a-InGaZnO4 (cooling rate 270 K/ps), O atom (bonded to 1 In, 2 Ga and 1 Zn at 1.87 to 2.22 Å), defect-free quenched configuration #5 by LAK on r2SCAN geometries (remark: such values missed their lab check; a learned potential made the glass) -> NQCC C_Q for ¹⁷O 3.80 MHz